{"compound": "tetragonal Zr2Co", "space_group": "I4/mcm", "method": "a calculation of the electrons' pair interaction (RPA screening on LDA's bands)", "Coulomb parameter μ": 0.35}